With r²SCAN+rVV10, we obtain for the reaction Ge2H6(g) → Ge2H5* + H* (dissociative adsorption) at the two atoms of one dimer (bare Si and bare Si) on otherwise hydrogen-terminated Si(001) 2x1 surface (cell cross-section 2.36 nm² parallel to the surface) a bond distance of the new Ge-Si bond in the product state of 2.39 Å and a bond distance of the new H-Si bond in the product state of 1.49 Å.